DFT results

## bare W(110) surface, tetrakis(dimethylamido)hafnium adsorbed on a full inhibitor layer of (3-aminopropyl)triethoxysilane (bound by APTES → SiC7H18NO2* + C2H5O*; 1.3 per nm²), less one molecule per cell,, 1.48 nm² supercell
transition-state theory on r2SCAN+rVV10 results
remark: not checked against measurements; the inhibitors move aside, over an unknown barrier; with estimated vibrations
Arrhenius activation energy of molecular desorption (250 °C): 2.60 eV
log10 of the prefactor of molecular desorption in s⁻¹ (250 °C): 23.7
log10 of the rate constant of molecular desorption in s⁻¹ (150 °C): -7.4
log10 of the rate constant of molecular desorption in s⁻¹ (250 °C): -1.4
log10 of the rate constant of molecular desorption in s⁻¹ (350 °C): 2.6

## HfO2 (amorphous, 6.7 surface F per nm²), reaction HfCl4 → HfCl4* (between the inhibitors) at a full inhibitor layer of aniline (bound by aniline → aniline*; 3.3 per nm²), less one molecule per cell,, 1.19 nm² supercell
r2SCAN+rVV10 results
remark: not checked against measurements; a lower path may exist; one patch of a glass that a learned potential made; the slab has a lower form; the top may be a constrained point on the way into the layer
transition-state energy (relative to the separated reactants): -0.72 eV
activation barrier (from the adsorbed state): 0.66 eV

## amorphous SiO2 with 4.1 F per nm², reaction RuCp2 → Ru(C5H5)* + C5H5* (opening one of the surface's Si-O bonds; RuCp2 = bis(cyclopentadienyl)ruthenium), 1.45 nm² cell
rev-vdW-DF2//r2SCAN+rVV10 results
remark: not checked against measurements; one patch of a glass that a learned potential made; the slab has a lower form
reaction energy (from the separated reactants to the adsorbed products): 2.73 eV

## bare Cu(111) surface, reaction HfCpCl3 → Hf(C5H5)Cl2* + Cl* (HfCpCl3 = trichloro(cyclopentadienyl)hafnium) at a full inhibitor layer of acetic acid (bound by AcOH → C2H3O2* + ½ H2; 6.7 per nm²), less one molecule per cell,, 1.48 nm² supercell
optB88-vdW//r2SCAN+rVV10 results
remark: not checked against measurements; the inhibitors move aside, over an unknown barrier
reaction energy (from the separated reactants to the adsorbed products): -0.82 eV

## clean (100) surface of TiN, reaction [C7H8N]* + Ru(EtCp)2 → EtCp* + [C7H8N]Ru(EtCp) (Ru(EtCp)2 = bis(ethylcyclopentadienyl)ruthenium) at a full inhibitor layer of p-toluidine (bound by toluidine → C7H8N* + ½ H2; 5.6 per nm²), 1.78 nm² supercell, gas pressure 10 Pa
transition-state theory on optB88-vdW//r2SCAN+rVV10 results
remark: not checked against measurements; a surface atom is drawn up, over an unknown barrier; an inhibitor lifts off the surface, over an unknown barrier; from a constrained structure, not a true saddle; its electronic state is in doubt; with estimated vibrations
log10 of the rate constant of the reaction from the adsorbed state in s⁻¹ (250 °C): -67.5

## bare Ru(0001) surface, reaction Ru(EtCp)(dmpd) → C14H19Ru* + H* (by C-H scission; Ru(EtCp)(dmpd) = (2,4-dimethylpentadienyl)(ethylcyclopentadienyl)ruthenium) at a full inhibitor layer of ethanol (bound by EtOH → C2H5O* + ½ H2; 5.7 per nm²), 1.57 nm² supercell
r2SCAN+rVV10 results
remark: an unconfirmed saddle; the inhibitors move aside, over an unknown barrier
Bader charge of the reacting Ru atom at the transition state: 0.09 e
Bader charge of the reacting C atom at the transition state: -0.15 e
Bader charge of the reacting H atom at the transition state: -0.07 e